DFT results

| formula | symmetry | case | theory | remark | result | lab value |
|---|---|---|---|---|---|---|
| ordered YIn0.5Ga0.5O3 | P-6m2 | ε = +2% along [1-100], all other strain components zero | HSE06@PBE | - | calculated band gap Eg 3.70 eV | - |
| PtAs2 | P-3m1 | - | DFT-LDA | - | mean density of states in a window of roughly ±0.4 eV centred on EF 0.462 states/eV per atom | - |
| HfCr2CN2 | P3m1 | - | SevenNet-l3i5 (machine-learned potential) | without LO-TO splitting | highest phonon wavenumber at q = 0 (without LO–TO splitting) 649 cm^-1 | - |
| bromargyrite (AgBr) | - | +1% equibiaxial strain in (111), other strain components zero | r²SCAN | - | effective mass of electrons 0.22 m₀ | unstrained AgBr (Fm-3m): electron mass 0.29 m_e (weighted average over directions) |
| In2Ca | P6_3/mmc | +1.5% equibiaxial strain in (10-10), other strain components zero | PET-OMat-S (machine-learned potential) | - | energy difference ΔE with respect to the unstrained lattice 3.212 meV/atom; mean biaxial stress (tension positive) 1.187 GPa | - |
| ZnMg2O3 | C2/m | - | GGA-PBE | - | atomic volume 9.8 Å³/atom | - |
| Bi3SbTe6 | - | 2D form, ε_biax = +1.6% in plane | PET-OMat-S (machine-learned potential) | - | energy difference ΔE with respect to the unstrained lattice 3.266 meV/atom; average in-plane stress σ2D (+ tensile, − compressive) 0.946 N/m | - |
| MoP | P63/mmc | - | GGA-PBE | - | mean density of states in a window of roughly ±0.2 eV centred on EF 1.025 states/eV per atom; energy per atom referenced to the WC-type structure 608.7 meV/atom | - |
| AgCsCl2 | P-3m1 | - | rSCAN | doubtful | directional harmonic mean hole mass ⟨1/mh*⟩⁻¹ 1.700 m₀ | - |
| wurtzite MgTe | P63mc | at 6 GPa | r²SCAN | - | lowest zone-center optical phonon frequency (negative if imaginary) 26.31 cm^-1; average electronic part of the relative permittivity 5.067 | - |
| PbSiCSn | Cm | - | GGA-PBEsol | - | average nearest-neighbor distance ⟨dNN⟩ 2.260 angstrom; shortest C–neighbor distance in the first coordination shell 1.861 angstrom; maximum first-shell C–neighbour separation r_max 1.892 angstrom | - |
| Ca2BiTaO6 | Pmm2 | - | revPBE | - | effective mass of electrons 2.55 m₀ | - |
| InLiCl4 | R-3m | pressurized to 4 GPa | GGA-PBEsol | - | volumetric change -8.855 % | - |
| ordered Cd0.5Zn0.5Se | Pmn2_1 | constrained to the CdZnS2 lattice | GGA-PBE | doubtful | average electronic part of the relative permittivity 7.161; mean long-wavelength refractive index 2.676 | - |
| InBN2 | Aem2 | - | HSE06@PBE | - | calculated lowest direct band-gap energy E_dir 3.109 eV | - |
| RuCu4Al10 | R-3m | - | GGA-PBE | - | mean density of states in a window of roughly ±0.4 eV centred on EF 0.342 states/eV per atom | - |